{"compound": "KAcSbH", "space_group": "P4/nmm, tetragonal", "method": "HSE06", "calculated least direct gap [eV]": 0.31}
{"compound": "Rb2CdSiO4", "space_group": "C222_1, orthorhombic", "method": "HSE06", "calculated least direct gap [eV]": 4.45}
{"compound": "AgIn2I3", "space_group": "R-3", "method": "HSE06", "calculated least direct gap [eV]": 2.66}
{"compound": "Tl2Sr3Pb2F12 (thallium strontium lead fluoride)", "space_group": "C2/m, monoclinic", "method": "r2SCAN", "calculated least direct gap [eV]": 4.38}
{"compound": "KMgH3", "space_group": "Pm-3m", "method": "HSE06", "calculated least direct gap [eV]": 5.88}
{"compound": "YGeBr2Cl3", "space_group": "P2_1/m, monoclinic", "method": "HSE06", "calculated least direct gap [eV]": 4.55}
{"compound": "triclinic lithium titanyl phosphate", "method": "r2SCAN", "calculated least direct gap [eV]": 3.65}
{"compound": "ThNH", "space_group": "F-43m, cubic", "method": "HSE06", "calculated least direct gap [eV]": 4.24}
{"compound": "MoBS3", "space_group": "P-3m1", "method": "r²SCAN+D4", "calculated least direct gap [eV]": 1.98}
{"compound": "BaBe2O3", "space_group": "R-3m", "method": "HSE06", "calculated least direct gap [eV]": 5.43}
{"compound": "Ba2(PO4)I", "space_group": "Pbcm", "method": "r2SCAN", "calculated least direct gap [eV]": 4.70}
{"compound": "MgGaIO6", "space_group": "P312, trigonal", "method": "HSE06", "calculated least direct gap [eV]": 2.79}
{"compound": "Sr3Sb2O3", "space_group": "P6_3, hexagonal", "method": "HSE06", "calculated least direct gap [eV]": 2.34}
{"compound": "CdI2-type magnesium iodide", "method": "HSE06+D3", "calculated least direct gap [eV]": 4.88, "density [g/cm³]": 4.77, "energy above competing phases [meV/atom]": -705, "measured": "density 4.43 g/cm³ (observed density)"}
{"compound": "A-type samarium oxide", "method": "HSE06", "remark": "4f levels left out", "calculated least direct gap [eV]": 5.92, "measured": "Sm2O3 (cubic, Ia-3): band gap 5.0 eV"}
{"compound": "KLa3P2Te2", "space_group": "R-3m, rhombohedral", "method": "HSE06", "calculated least direct gap [eV]": 1.25}
{"compound": "BiCdO2Cl", "space_group": "Cmcm, orthorhombic", "method": "HSE06", "calculated least direct gap [eV]": 3.05}
{"compound": "Ba4Sc2Si2O11", "space_group": "R-3m, rhombohedral", "method": "r2SCAN", "calculated least direct gap [eV]": 4.68}
{"compound": "In(TeO3)Br", "space_group": "P2_1/c, monoclinic", "method": "HSE06+D3", "calculated least direct gap [eV]": 4.26, "density [g/cm³]": 6.08, "energy above competing phases [meV/atom]": -5}
{"compound": "rubidium hexafluorozirconate (Rb2ZrF6)", "space_group": "Fm-3m, cubic", "method": "r2SCAN", "calculated least direct gap [eV]": 7.87}
{"compound": "yttrium oxytungstate (Y2WO6)", "space_group": "P-42_1m, tetragonal", "method": "HSE06", "calculated least direct gap [eV]": 4.68}
{"compound": "CoGeTe", "space_group": "Pbca, orthorhombic", "method": "r2SCAN", "calculated least direct gap [eV]": 0.34, "measured": "band gap 0.6 eV (orthorhombic, approximate)"}
{"compound": "YMgGeH", "space_group": "P-6m2, hexagonal", "method": "r2SCAN", "calculated least direct gap [eV]": 0.94}
{"compound": "MgAgAs-type LuAuSn", "method": "HSE06", "calculated least direct gap [eV]": 1.47}
{"compound": "AgOF", "space_group": "P21/c", "method": "HSE06", "calculated least direct gap [eV]": 1.21}
{"compound": "Bi2CdO4 (bismuth cadmium oxide)", "space_group": "C2/m, monoclinic", "method": "HSE06", "calculated least direct gap [eV]": 3.52}
{"compound": "Bi2PoO4Cl2", "space_group": "I4/mmm, tetragonal", "method": "r²SCAN+rVV10", "calculated least direct gap [eV]": 3.39}
{"compound": "RbIn3Br4 (rubidium indium bromide)", "space_group": "P-1, triclinic", "method": "r²SCAN+rVV10", "calculated least direct gap [eV]": 1.88}
{"compound": "MgZrSb2O8", "space_group": "P2, monoclinic", "method": "HSE06", "calculated least direct gap [eV]": 4.68}
{"compound": "cadmium sulfate (CdSO4)", "space_group": "Cmcm, orthorhombic", "method": "r2SCAN", "calculated least direct gap [eV]": 4.15}
{"compound": "KTlBr2 (potassium thallium bromide)", "space_group": "R-3m, rhombohedral", "method": "HSE06", "calculated least direct gap [eV]": 4.11}
{"compound": "ScGa3P4 (scandium gallium phosphide)", "space_group": "I-42m, tetragonal", "method": "HSE06", "calculated least direct gap [eV]": 2.34}